## orthorhombic YIrIn2 (Cmcm, no. 63)
r²SCAN results
electron occupation of the 5p subshell per indium atom: 2.2
In 5p-band center vs. EF (occupied states): -3.13 eV